Computed values

otherwise H-terminated Si(110), band of the Si-H stretch of SiH bonded to three Si (2 modes per cell) at the reacting site before the step SiH3* → SiH* + H2(g) (at two bonded surface atoms (Ge-SiH3 and Ge-H)), 1.3 nm² cell by rev-vdW-DF2 (remark: not checked against measurements) -> IR intensity per cell with the field normal to the surface 15 km/mol
(101)-oriented alpha-cristobalite SiO2 with 4.9 Q3 Si-OH surface sites per nm², band of the rock of NH2 bonded to Hf (one mode per cell) at the reacting site after the step O-HfCl3* + NH3 → O-HfCl2(NH2)* + HCl (earlier: HfCl4 binds at O-H and loses Cl as HCl), 1.6 nm² cell by rev-vdW-DF2 (remark: not checked against measurements; the product may have lower forms) -> IR intensity per cell with the field normal to the surface 0.1 km/mol
H-terminated Ge(100)-(2×1) (one H per dimer atom), band of the C-H stretch of CH2 bonded to C and N (mixed with the symmetric C-H stretch of CH3 bonded to N; antisymmetric C-H stretch of CH2 bonded to C and N; the lower in wavenumber of 2 such; one mode per cell) at the reacting site after the step Ge-H* + Hf(NEtMe)4 → Ge-Hf(NEtMe)3* + HNEtMe, 1.3 nm² cell by PBEsol (remark: not checked against measurements; the product may have lower forms) -> IR intensity per cell with the field normal to the surface 0.0 km/mol
AlN(10-10) slab with a single H adsorbed on every top-layer N and a single NH2 on every top-layer Al, band of the rock of CH3 bonded to N (mixed with the antisymmetric N-C stretch of CH3 bonded to N; the 2nd highest in wavenumber of 3 such; 10 modes per cell) at the reacting site after the step N-H* + Hf(NMe2)4 → N-Hf(NMe2)3* + HNMe2, 0.9 nm² cell by PBEsol (remark: not checked against measurements; the product may have lower forms; rough, from few k-points) -> infrared intensity per cell, sum of the two in-plane polarizations 110 km/mol
HfO2(-111) (monoclinic, hydroxylated, terminal OH 2.3/nm², bridging OH 2.3/nm²), band of the Hf-O stretch of OH bonded to two Hf (mixed with the skeletal bend at Hf bonded to three Cl and three O; one mode per cell) at the reacting site before the step O-HfCl3* + H2O → O-HfCl2(OH)* + HCl (earlier: HfCl4 binds at O-H and loses Cl as HCl), 1.3 nm² cell by PBEsol (remark: not checked against measurements; less sure, as it couples to atoms that were held; rough, from few k-points) -> infrared intensity per cell, sum of the two in-plane polarizations 130 km/mol
α-Al2O3(0001) (hydroxylated, bridging OH: 15.3 nm⁻²), band of the bend of CH bonded to two C (mixed with the C-C stretch of CH bonded to two C; bend of OH bonded to two Al and Hf; the 2nd highest in wavenumber of 7 such; one mode per cell) at the reacting site after the step O-H* + Hf(MeCp)2Me(OMe) → O-Hf(MeCp)2(OMe)* + CH4, 1.4 nm² cell by PBEsol (remark: not checked against measurements; the product may have lower forms) -> IR intensity per cell with the field normal to the surface 18 km/mol
clean β-Si3N4(0001) slab, band of the N-C stretch of CH2 bonded to C and N (mixed with the rock of CH3 bonded to N; rock of CH3 bonded to C; the 2nd highest in wavenumber of 3 such; 2 modes per cell) at the reacting site after the step Hf(NEtMe)4 → Hf(NEtMe)3* + NEtMe*, 1.5 nm² cell by r2SCAN+rVV10 (remark: not checked against measurements; the product may have lower forms) -> IR intensity per cell with the field normal to the surface 53 km/mol
otherwise H-terminated 4H-SiC(11-20), band of the Si-H stretch of SiH3 bonded to C (mixed with the Si-H stretch of SiH bonded to three C; the lower in wavenumber of 2 such; 2 modes per cell) at the reacting site after the step SiH4(g) → SiH3* + H* (at two bonded surface atoms (bare Si and bare C)), 1.1 nm² cell by PBEsol (remark: not checked against measurements; the product may have lower forms; rough, from few k-points) -> infrared intensity per cell, sum of the two in-plane polarizations 540 km/mol
ZnO(10-10) (wurtzite, hydroxylated, terminal OH 3.0/nm², bridging OH 3.0/nm², H2O 3.0/nm²), band of the Zn-O stretch of OH2 bonded to Zn (mixed with the skeletal bend at Zn bonded to four O; 4 modes per cell), 1.3 nm² cell by PBEsol (remark: not checked against measurements; rough, from few k-points) -> infrared intensity per cell, sum of the two in-plane polarizations 170 km/mol
GaN(0001) surface with 75% of the surface Ga sites terminated by OH and 25% by H2O, band of the torsion of OH bonded to Ga (the 4th highest in wavenumber of 4 such; one mode per cell), 1.0 nm² cell by rev-vdW-DF2 (remark: not checked against measurements; the slab has an unscreened polarization field) -> IR intensity per cell with the field normal to the surface 0.9 km/mol